r2SCAN+rVV10 predicts that Ca5LaTe6 (C2/m) has a mean Bader charge on calcium atoms of 1.45 e, a mean Bader charge on lanthanum atoms of 1.65 e and a mean Bader charge on tellurium atoms of -1.48 e. r2SCAN + SOC gives orthorhombic BaGa2S2Te2 (Cccm) a SOC-induced valence-band spin splitting of 0.00 meV, a k-linear spin-splitting coefficient of the valence band of 0.00 eV Å, a SOC-induced conduction-band spin splitting of 0.00 meV and a linear spin-splitting coefficient of the conduction band of 0.00 eV Å. r2SCAN + SOC gives orthorhombic CuKLu2S4 (Cmcm) a SOC-induced valence-band spin splitting of 0.00 meV, a k-linear spin-splitting coefficient of the valence band of 0.00 eV Å, a SOC-induced conduction-band spin splitting of 0.00 meV and a linear spin-splitting coefficient of the conduction band of 0.00 eV Å. DFT (r2SCAN) predicts that hexagonal AuMg3Pd2Y3 (P-62m) has a ρλ along the worst axis of 29.9 ×10⁻¹⁶ Ω m².